Calculated properties

| Compound | System | Theory | Remark | E<sub>B</sub> of occupied level 1 (numbered from the HOMO, degenerate levels grouped) [eV] | E<sub>B</sub> of occupied level 2 (numbered from the HOMO, degenerate levels grouped) [eV] | E<sub>B</sub> of occupied level 3 (numbered from the HOMO, degenerate levels grouped) [eV] | E<sub>B</sub> of occupied level 4 (numbered from the HOMO, degenerate levels grouped) [eV] | E<sub>B</sub> of occupied level 5 (numbered from the HOMO, degenerate levels grouped) [eV] | E<sub>B</sub> of occupied level 6 (numbered from the HOMO, degenerate levels grouped) [eV] |
|---|---|---|---|---|---|---|---|---|---|
| gaseous NbF4(OtBu) | name: (tert-butoxo)tetrafluoroniobium | G0W0@ωB97X-D3(BJ)//ωB97X-D3(BJ) | not checked against measurements | 12.1 | 13.7 | 13.9 | 14.0 | 14.3 | 14.4 |
| gaseous IrOI2 | name: diiodooxoiridium | G0W0@ωB97X-D3(BJ)//ωB97X-D3(BJ) | not checked against measurements | 8.9 | 9.1 | 9.2 | 9.7 | 10.0 | 10.2 |